First-principles data

| Formula | Symmetry | System | Theory | Shortest C–C bond length at the defect [Å] | Total spin magnetic moment [Bohr magnetons] |
|---|---|---|---|---|---|
| 4H-SiC | P63mc | C on Si's site next to interstitial C, 4H polytype, charge +1, Cs symmetry | r²SCAN | 1.401 | 1 |